Calculated properties

Task: estimate the PBEsol ΔSCF on r2SCAN+rVV10 geometries result for a surface Ir atom (bonded to 9 Ir, and to F of the adsorbate; level with the adsorbate-free surface's top heavy atom; one of 3 alike) beside intact adsorbed MoF6 on pristine Ir(111) (coverage 0.98 per nm²) (remark: its lab check passed, but had no case like this; partly dissociated, with a bond stretched by over 18%).
Answer: core-level Ir 4f7/2 binding energy (from the Fermi level, calibrated to one measured line) 60.70 eV and core-level Ir 4f7/2 binding-energy shift (relative to the substrate's own line) -0.10 eV